Computed values

- free-standing TiO2(110) thin film (rutile, P42/mnm, 6 cation layers), bare 2×1 supercell of 38 Å² with 2 Al substituting for Ti and 1 O vacancy, dopants in cation layer 2 from the surface: r²SCAN on r²SCAN+rVV10 geometries (remark: not checked against measurements) solution energy (taking up corundum and giving off rutile TiO2) 0.970 eV per Al, change in vacuum-level discontinuity on dopant incorporation (surface near the dopants minus remote surface) 0.52 eV
- aqueous cleavage of the Sn-O bond of Sn(CH3)2(OH)-OSn(OH)2CH3 (a cluster model of a tin-oxo resist) by acid hydrolysis with H3O⁺, reactants plus 3 explicit H2O, etchant conc. 1 M, hydrolysis route: ωB97M-V/C-PCM//B3LYP-D4 (remark: this method missed its lab check; the change with temperature is unreliable; rough, as its top isn't a saddle; the metal has fewer neighbors than in many solids, so may react far more easily than its film; the metal may hold too few waters; ωB97M-V's barriers on metals are below measured ones; forms with a further bridge, which can be much lower, were left out) log10 of the pseudo-first-order Eyring rate constant per bond in s⁻¹ at 80 °C and 1 mol/L etchant 6.9, log10 of the pseudo-first-order Eyring rate constant per bond in s⁻¹ at 160 °C and 1 mol/L etchant 8.1
- clean Cu(111), surface Cu atom (bonded to 9 Cu, and to C of the adsorbate; level with the adsorbate-free surface's top heavy atom) beside the adsorbed product of the step C5H5* → C5H4* + H* (earlier: Cp is adsorbed alone), areal coverage of 1.14 per square nanometer: r²SCAN+rVV10 (remark: the product may have lower forms) shortest Cu–Cu bond length 2.45 Å, maximum Cu–Cu bond length 2.65 Å, length of the Cu-C bond to the adsorbed species 2.07 Å
- TiSi2 (space group Fddd), suspended (001)-oriented film, 1.07 nm in thickness,, a shortest and c longest, 5 atomic planes, 5.1 ordered Cl adatoms per nm² on the top side, I ∥ [1-10] at 300 K: RPBE on rescaled r²SCAN geometries (remark: not checked against measurements) ballistic conductance per unit width 4.53 G₀/nm, Sharvin conductance per unit area 0.326 ×10¹⁵ S/m², (G_bal/A)/(G_bal/A)_bulk 0.532, σ/σ_bulk in the constant relaxation time approximation with τ = τ_bulk 0.347
- Ni(PF3)4 adsorbed on Ni/Si-terminated NiSi(010) (axes b < a < c): optB88-vdW//rev-vdW-DF2 (remark: the same calculation in rev-vdW-DF2 missed its lab check on binding energies; the surface itself rearranges) harmonic ΔG_ads at 200 °C, 10 Pa 0.74 eV, harmonic ΔG_ads at 300 °C, 10 Pa 1.00 eV, harmonic ΔG_ads at 400 °C, 10 Pa 1.26 eV
- 4H-SiC (space group P6_3mc), As incorporated on the Si sublattice next to S incorporated on the C sublattice, lowest-energy configuration for each charge state: r2SCAN (remark: not checked against measurements) lowest diagonal component of the elastic dipole tensor in its principal axes, for charge state +1 and a Fermi level at the valence band edge (positive if it swells the crystal) 20.8 eV, middle of the three eigenvalues of the elastic dipole P, charge state q = +1, Fermi level pinned at the VBM, P > 0 for expansion 20.8 eV, maximum eigenvalue of the elastic dipole tensor Pij for q = +1 and EF = E_VBM (positive = expansive) 21.8 eV
- Si, Au on a lattice site next to Sb on a lattice site, charge -1, spin 1/2, about Cs symmetry, nucleus: Si with 4 Si at 2.36 to 2.37 Å, 3.8 Å from the atom with the most spin, mean of 2 alike: HSE06 (remark: the isotropic part lacks core polarization) ²⁹Si A-tensor principal component of least magnitude -19.0 MHz, ²⁹Si hyperfine parameter A2 (principal values ordered by magnitude) -20.7 MHz, silicon-29 hyperfine interaction along the principal axis of strongest coupling -31.2 MHz
- an As vacancy near the interface of Al2O3 on In0.5Ga0.5As(110), 7.1 Å into the In0.5Ga0.5As from interface 1, the upper (110) face of In0.5Ga0.5As against Al2O3, at a site bonded to 2 Ga + 2 In: HSE06 (remark: one site in one model; this method missed its lab check) isotropic In-115 hyperfine coupling constant of the atom with the largest spin density, charge state -2 2272.0 MHz
- SiO2-covered Si(110), Si atom (bonded to 2 O at 1.61 to 1.62 Å, 1 S at 2.11 Å and 1 Si at 2.33 Å; bonded to the added S; 1.3 Å into the amorphous SiO2 from the interface) at a Si dangling bond (backed by two O and one Si) with added SH (charge 0; 2.1 Å into the amorphous SiO2 from the interface) in a stack: HSE06 ΔSCF (remark: atoms' shifts narrowly missed their lab check; one small model of the interface; the frozen core made Si's shifts 12% too large in test molecules; includes this model's interface dipole) Si 2p BE shift (zero at the mean line inside defect-free Si) 2.25 eV
- an O vacancy with added N near the interface of amorphous HfO2 on amorphous In2O3, 2.0 Å into the amorphous HfO2 from interface 1: HSE06 (remark: one site in one model; this method missed its lab check) isotropic N-14 hyperfine coupling constant of the atom with the largest spin density, charge state +2 22.4 MHz
- amorphous Na2Si2O5, reaction Na-O + H2 → Na-H + H-O of one molecule with one Na-O bond, at one 2.24 Å bond picked as typical, with the attacked Na bonded to 5 O, and the leaving O to 1 Si and 3 Na at angles of 86°, 116° and 120° to the bond: r²SCAN on r²SCAN+rVV10 geometries (remark: not checked against measurements; a learned potential made the glass; other bonds change too; the search is unsure in glasses with a metal; includes a lasting rearrangement of the glass) pre-reaction complex (PRC) formation energy from the free gas molecule and the empty glass host 0.91 eV
- rutile SnO2, Pt incorporated on the Sn sublattice, lowest-energy configuration for each charge state: HSE06 (remark: the supercell may bias an open shell's anisotropy; not checked against measurements) lowest diagonal component of the elastic dipole tensor in its principal axes, for charge state +1 and a Fermi level at the valence band edge (positive if it swells the crystal) -8.6 eV, middle of the three eigenvalues of the elastic dipole P, charge state q = +1, Fermi level pinned at the VBM, P > 0 for expansion -5.2 eV, maximum eigenvalue of the elastic dipole tensor Pij for q = +1 and EF = E_VBM (positive = expansive) -3.8 eV
- InSb (F-43m) with Ge on 6.25% of the Sb sites (9.0×10²⁰ cm⁻³), periodic array of neutral dopants, at the undoped r2SCAN+rVV10 lattice, no spin-orbit coupling: LAK on r²SCAN geometries (remark: the same calculation in HSE06 missed its lab check) Burstein–Moss shift ΔEBM (undoped host, rigid bands, same hole concentration) 0.600 eV, optical m* (undoped host, RBA, same hole density p) 0.405 mₑ, unscreened plasma energy of the undoped host in the rigid-band approximation at the same hole concentration 1.75 eV
- a-Ga-Zn-O (cation ratio Ga:Zn = 1:5), O atom (bonded to 1 Ga and 3 Zn; 3.12 Å from the defect) at an O vacancy (charge +2; the missing O was bonded to 4 Zn; nearest metals Zn at 2.1 Å, Zn at 2.4 Å, Zn at 2.6 Å, Zn at 3.0 Å and Ga at 3.2 Å): r2SCAN (remark: such values missed their lab check; a learned potential made the glass; includes a lasting rearrangement of the glass) ¹⁷O C_Q -2.22 MHz, electric-field-gradient (EFG) asymmetry η 0.57
- a single Sb adatom on bare InP(110), unreacted with the surface: rev-vdW-DF2 (remark: the same calculation in r2SCAN+rVV10 missed its lab check) adsorption energy relative to the isolated gas-phase atom (positive = exothermic) 2.18 eV
- amorphous 3:2:1 indium-gallium-zinc oxide, O atom (bonded to 2 In and 1 Ga; 2.86 Å from the defect) at an O vacancy holding one H (charge +1; as H on metal; the missing O was bonded to 1 In, 1 Ga and 1 Zn; nearest metals Ga at 1.8 Å, Zn at 1.9 Å, In at 2.3 Å, Ga at 3.2 Å and Ga at 3.5 Å): HSE06 on r²SCAN geometries (remark: such values missed their lab check; a learned potential made the glass) ¹⁷O C_Q 5.06 MHz